Simulation summary

At the DFT-r2SCAN level, a MnPtZn2(110) slab (Fm-3m, #225) shows a work function of 4.66 eV.
At the DFT-r2SCAN level, Y5NiS4 (C2/m, #12) shows a density of 4.88 g/cm³, an energy above competing phases of 22 meV/atom, a cohesive energy of 5.60 eV/atom and a states at Fermi level of 0.50 per eV per atom.
According to r2SCAN+rVV10, a Sc2CuGa8(112) slab (P4/mmm, #123) has a work function of 4.30 eV.
At the DFT-r2SCAN level, MgZrRu2H6 (Fm-3m, #225) shows a calculated band gap of 0.00 eV.